Task: estimate the r2SCAN+U+rVV10 result for Br6KPbV (P-31c).
Answer: site moments (V) 1.86 μB

Task: estimate the r2SCAN result for TaFeRh2 (P4/mmm).
Answer: site moments (Ta) -0.29 μB, site moments (Fe) 2.87 μB and site moments (Rh) 0.20 μB

Q: What does r2SCAN give for LaSn2Sr (Pmc21)?
A: The site moments (Sr) is 0.04 μB and the site moments (La) is 0.12 μB.

Q: What does r2SCAN give for Fe4RhTa (F-43m)?
A: The site moments (Ta) is -0.60 μB, the site moments (Fe) is 2.58 μB and the site moments (Rh) is 0.74 μB.

Q: What does r2SCAN+rVV10 give for NaBeCrTe3 (Cmcm)?
A: The site moments (Cr) is 3.24 μB.

Q: What does r2SCAN give for Fe2Rh5V (Pbam)?
A: The site moments (V) is -0.63 μB and the site moments (Fe) is 3.40 μB.

Task: estimate the r2SCAN result for Cu2F3 (C2/c).
Answer: site moments (Cu) 0.42 μB

Q: What does r2SCAN+rVV10 give for Br2I4In2Np (C2/m)?
A: The site moments (Np) is 3.02 μB, the site moments (I) is -0.04 μB and the site moments (Br) is -0.04 μB.

Task: estimate the r2SCAN+U result for Rb3Ac3PuO8 (R-3m).
Answer: site moments (Pu) 3.59 μB

Q: What does r2SCAN give for CuLi3Se6U2 (P-1)?
A: The site moments (Cu) is -0.04 μB.

Q: What does r2SCAN give for Na3CmO4 (Fmmm)?
A: The site moments (Cm) is 4.93 μB.

Q: What does r2SCAN give for Bi2CuIrO8 (Cmmm)?
A: The site moments (Cu) is 0.55 μB and the site moments (Ir) is 0.61 μB.

Q: What does r2SCAN give for O8RhSrV2 (P-3m1)?
A: The site moments (Rh) is 0.46 μB.

Task: estimate the r2SCAN result for In3Na4O8Ru (R-3m).
Answer: site moments (Ru) 0.68 μB

Task: estimate the r2SCAN result for Co7FeNi4 (P-1).
Answer: site moments (Fe) 2.96 μB

Q: What does r2SCAN+rVV10 give for C8Cs4N8S8U (P4/n)?
A: The site moments (U) is 1.71 μB.

Q: What does r2SCAN+U give for Cr15NiO24 (R3)?
A: The site moments (Ni) is 1.55 μB.

Task: estimate the r2SCAN result for CeCu2LiP2 (P-3m1).
Answer: site moments (Ce) 0.94 μB

Task: estimate the r2SCAN result for RhPd2Cu (P4/mmm).
Answer: site moments (Rh) 1.18 μB, site moments (Pd) 0.34 μB and site moments (Cu) 0.05 μB

Q: What does r2SCAN give for FeGaRh2 (P4/mmm)?
A: The site moments (Rh) is 0.59 μB and the site moments (Fe) is 3.41 μB.

Task: estimate the r2SCAN+U result for PbInNpBr6 (P-31c).
Answer: site moments (Np) 3.78 μB

Q: What does r2SCAN+rVV10 give for C8H10N4NiO6S2 (P-1)?
A: The site moments (Ni) is 1.62 μB.

Q: What does r2SCAN give for PdRh2Ti3 (P4/mmm)?
A: The site moments (Rh) is 0.05 μB and the site moments (Pd) is 0.06 μB.

Q: What does r2SCAN+rVV10 give for Cs2NaGdAt6 (Fm-3m)?
A: The site moments (Gd) is 7.01 μB.

Q: What does r2SCAN give for C2Y3 (R-3c)?
A: The site moments (Y) is 0.05 μB and the site moments (C) is 0.04 μB.

Q: What does r2SCAN+U+rVV10 give for Ba2Cl6Cr (P21/c)?
A: The site moments (Cr) is 3.43 μB.

Q: What does r2SCAN give for CmClF2 (Cmcm)?
A: The site moments (Cm) is 6.50 μB.

Q: What does r2SCAN give for CoMoTi4 (Cmmm)?
A: The site moments (Mo) is -0.07 μB and the site moments (Co) is 1.26 μB.

Task: estimate the r2SCAN+U result for Cl9CoCu2Rb3 (P-3m1).
Answer: site moments (Cu) -0.53 μB and site moments (Co) 2.59 μB

Task: estimate the r2SCAN+U result for CaLa2CoO6 (P21/c).
Answer: site moments (Co) 1.03 μB

Q: What does r2SCAN give for Ce2N2NpSe2 (C2/m)?
A: The site moments (Ce) is 0.91 μB, the site moments (Np) is 2.48 μB and the site moments (N) is -0.12 μB.

Q: What does r2SCAN+rVV10 give for Tl3PaPu2Se6 (C2/m)?
A: The site moments (Pa) is 1.07 μB and the site moments (Pu) is 5.09 μB.